1. HfZrMn3Ge4 in Fmm2: MACE-MPA-0 (machine-learned potential) modulus of rigidity (Hill average) 74.57 GPa, E_VRH 184.8 GPa, highest zone-center phonon frequency of the computed cell 260.4 cm^-1, formation energy referenced to the Fmmm phases of Hf2Mn3Ge4 and Zr2Mn3Ge4 2.786 meV per atom, ν_VRH 0.239, longitudinal acoustic velocity (polycrystalline average) 5.042 km/s